Calculated properties

PET-OMat-S (machine-learned potential) run on Mg3Cu4Ga [I4/mmm] finished: shear modulus (VRH average) = 35.16 GPa, aggregate Young's modulus Y (VRH) = 91.70 GPa, elastic modulus C11 = 146.9 GPa, elastic modulus C12 = 20.61 GPa, elastic modulus C13 = 68.49 GPa, elastic modulus C33 = 93.27 GPa